Calculated properties

bare Cu₂O (111) substrate, C atom (bonded to 2 O and C) of intact adsorbed acetic acid, coverage 0.81 per nm² by r2SCAN+rVV10 (remark: another termination may be more stable; the surface is metastable, as it has a lower form; includes a rearrangement of the slab) -> shortest C–O bond length 1.25 Å, largest bond length d(C–O) 1.29 Å, C-C bond distance 1.49 Å, height z (z = 0 at the top heavy atom of the adsorbate-free surface) 2.2 Å